Calculated properties

PBEsol gives a Ru dopant on a vanadium site (Ru_V) in C15 TaV2 (1 out of 16) a substitution energy of -1.77 eV.